Q: What does r²SCAN give for Pt on Zr's site in monoclinic ZrO2 in P21/c (charge -2, atom: O with 1 Pt at 2.05 Å and 3 Zr at 2.15 to 2.23 Å, 2.1 Å from the defect)?
A: The Bader charge of O (ground state) is -1.23 e and the change in the Bader charge of O (from the perfect crystal) is 0.13 e.